Calculated properties

Rb24Pb7SnF48 (P-1) was studied in DFT (r2SCAN), where its formation energy equals -2.7 eV/atom.
Within DFT (r2SCAN), RbLiS (#129) is found to have a density ρ of 2.93 g/cm³, a ΔE vs. competing phases of -28 meV per atom and a cohesion energy of 3.15 eV/atom.
PmCd2Sn (#123) was studied in DFT (r2SCAN) (remark: 4f moments left out), where its magnetic moment equals 0.0 μB per atom.
Within DFT (r2SCAN), AcPtAl (P213) is found to have a density ρ of 9.70 g/cm³, a ΔE vs. competing phases of -47 meV per atom, a cohesion energy of 5.38 eV/atom and a density of states at the Fermi energy of 0.33 per eV per atom.
Within vdW-DF3-opt2, SmGeO (#166) is found to have a density ρ of 7.14 g/cm³ and a ΔE vs. competing phases of 6 meV per atom.
calcium metaniobate (#60) was studied in r²SCAN+rVV10, where its modulus of rigidity (G) equals 59 GPa and its Young modulus equals 150 GPa.
Within DFT (r2SCAN), the Ti4Pb(001) surface (#87) is found to have a surface formation energy of 1.6 J m⁻².
Ba16Co15GaO48 (#2) was studied in r²SCAN+U, where its mean atomic volume equals 13 Å3/atom.
Within DFT (r2SCAN), interstitial F in Ca2SnO4 (Pbam) is found to have a relaxation volume Ω_rel of an interstitial fluorine atom of 5.1 Å3 and a total magnetic moment of the cell with one extra F atom relative to the pristine cell of 0.99 μ_B.
Experimentally, CdAs2 (I4122) has a band gap of 1.0 eV (298 K). Within hybrid DFT (HSE06), cadmium diarsenide (#14) is found to have a calculated band gap of 0.6 eV.
Mg2Pd3Au (#65) was studied in r²SCAN+rVV10, where its degree of elongation of the equilibrium particle shape equals 1, its Wulff shape flatness equals 1, its weighted surface energy of the Wulff shape equals 1.602 J m⁻², its E_f of a 5 nm nanoparticle equals -0.394 eV/atom and its ECS sphericity equals 0.94.
AgMg3Al4(HPO4)4(PO4)4·8H2O (P1) was studied in DFT (r2SCAN), where its density ρ equals 2.59 g/cm³, its ΔE vs. competing phases equals 19 meV per atom and its cohesion energy equals 4.79 eV/atom.
CuZn18W17N36 (#156) was studied in DFT (r2SCAN), where its formation energy equals -0.3 eV/atom.
Al2GeTe (I-42d) was studied in a search for surface states (r²SCAN+rVV10) (remark: may differ on a face or cut of like energy), where its calculated intrusion of empty surface bands into the bulk gap equals 0.44 eV, its calculated extension of filled surface states into the gap from the valence band edge equals 0.02 eV and its calculated total extent of surface states into the band gap equals 0.46 eV.
Within DFT (r2SCAN), BaPd2Zn2 (#70) is found to have a formation energy of -0.5 eV/atom.
LaHSiO3 (P-62c) was studied in DFT (r2SCAN), where its density ρ equals 4.65 g/cm³, its ΔE vs. competing phases equals 21 meV per atom and its cohesion energy equals 6.03 eV/atom.
Within HSE06+D3, Ag2ZnSiSe3S (#8) is found to have a calculated Eg (direct) of 1.77 eV, a calculated electronic band gap Eg with SOC included of 1.67 eV, a density ρ of 5.36 g/cm³ and a ΔE vs. competing phases of 49 meV per atom.
Within DFT (r2SCAN), the ordered NiGe0.5Si0.5(011) surface (#11) (no spin) is found to have a surface formation energy of 1.5 J m⁻².
BaAu2As4 (Fddd) was studied in DFT (r2SCAN), where its mean atomic volume equals 26 Å3/atom.
PrCrTeO6 (#163) was studied in hybrid DFT (HSE06) (remark: 4f levels left out), where its calculated Eg (direct) equals 4.54 eV and its calculated electronic band gap Eg with SOC included equals 4.41 eV.
chalcopyrite MgSnAs2 (#122) was studied in DFT (r2SCAN), where its B0 equals 53 GPa.
Within DFT (r2SCAN), the (010) surface of ZrV47N24 (Cm) is found to have a surface formation energy of 3.0 J m⁻².
Al2Te4O11 (#14) was studied in r²SCAN+D4, where its B0 equals 65 GPa.
Sb2AsSe2 (#12) was studied in hybrid DFT (HSE06), where its calculated band gap equals 0.4 eV.